Simulation summary

crystal, system, theory, remark, result
amorphous Ga-Zn-O with Ga:Zn = 2:1, "O atom (neighbours Ga at 1.85 Å (which has 4 O), Ga at 1.85 Å (4 O), Zn at 2.02 Å (4 O)), defect-free, melt-quenched sample 4, broadened by 1 eV, energy scale aligned to the experimental peak of ZnO", r2SCAN with a full core hole, not checked against measurements; a learned potential made the glass, oxygen K-edge photoabsorption cross section at peak 1 of 3 1.05 Mb; O K-edge absorption cross section at the 2nd of 3 peaks 1.00 Mb; O K-edge XANES peak cross-section (peak 3 of 3) 0.43 Mb
amorphous indium gallium zinc oxide with an atomic ratio of In:Ga:Zn = 1:3:6, "Zn atom (bonded to 4 O; 2.45 Å from the defect) at an O vacancy holding two H (charge +2; as one H on metal and a hydroxyl; the missing O was bonded to 4 Zn; nearest metals Zn at 1.8 Å, Zn at 2.1 Å, Zn at 2.7 Å, Zn at 2.9 Å and Ga at 3.5 Å)", r2SCAN meta-GGA, "not checked against measurements; a learned potential made the glass; without the cell's charged background, about 0.2 eV higher per unit of positive charge; with the core hole its sign may differ", "initial-state chemical shift of the Zn 1s binding energy from its mean in the defect-free film 0.75 eV; Zn 1s BE shift (initial state only, same atom, defective minus pristine) 0.96 eV"